r²SCAN+U predicts that CaCo3(P2O7)2 [P21/c] has a maximum local magnetic moment of 2.64 Bohr magnetons, a saturation magnetisation μ_0M_s of 0.00 T and an energy of the lowest non-ferromagnetic order relative to the ferromagnetic state of -2 meV per magnetic atom.

evGW0 gives Sr2ZnS3 [Pnma, No. 62] a calculated E_gap of 4.3 eV.

r2SCAN predicts that the (101) surface of LaPd2Ga [Pnma] has a specific surface energy of 1.0 J m-2.

r2SCAN gives Ag16ZnGa6B8PoS32 [I-4, No. 82] an atomic volume of 19 Å³ per atom.

HSE06 (on a learned potential's structures, which DFT didn't relax again where its forces were small, with any size correction from that potential's own relaxations, and in HSE06's lattice) gives Ti3Sn7O20 [Cmmm] (ion: O, by: vacancy, directions: 1) an Em(V_O) along the lowest-barrier path (HSE06) of 1.11 eV.

r2SCAN gives MgSb2(PO4)2(OH)2 [P1, No. 1] a formation energy of -1.9 eV/atom.

r2SCAN gives a (111)-oriented surface of titanium (Ti) [P4132, No. 213] a specific surface energy of 1.9 J m-2. In the lab, Ti (phase not stated) shows a mean surface energy of 1.69 J/m² (at melting point).

r2SCAN predicts that Sc2BiO [P4/nmm, No. 129] has a compression modulus of 94 GPa.

G₀W₀@r²SCAN gives aluminum telluride (Al2Te3) [R-3c, No. 167] a calculated fundamental band gap from G₀W₀ of 0.94 eV. Experimentally, Al2Te3 (hexagonal, P63mc) has a band gap of 2.3 eV.

PBEsol predicts that PdIn [Pm-3m] has an atomic volume of 17 Å³ per atom.

RPBE gives a (01-18)-oriented surface of ZrNb3C4 [R-3m, No. 166] an adsorption energy of atomic oxygen at the GGA-RPBE level of 0.019 eV.

r²SCAN+rVV10 gives hydrohalite (NaCl·2H2O) an elastic shear modulus of 8 GPa and a Young's modulus of 22 GPa.